Simulation summary

We ran DFT (r2SCAN) on near-interfacial V_O defect with one S atom added, a-SiO₂ on a-InGaZnO₄, model #2 (depth in a-InGaZnO₄ = 0.5 Å, relative to interface 1) (remark: one site in one model; shallow levels aren't counted; includes a wider rearrangement of the stack) and found that its stable charge with the Fermi level at the VBM of amorphous InGaZnO4 is 2 e and its stable charge with the Fermi level at the CBM of amorphous InGaZnO4 is 0.00 e.

When oxygen-vacancy–nitrogen complex near the interface of an amorphous Al₂O₃ film on amorphous InGaZnO₄ (depth in a-InGaZnO₄ = 2.5 Å, relative to interface 2) is calculated with TASK (remark: one site in one model; shallow levels aren't counted; includes a wider rearrangement of the stack), the stable charge with the Fermi level at the VBM of amorphous InGaZnO4 is 3 e and the stable charge with the Fermi level at the CBM of amorphous InGaZnO4 is -1 e.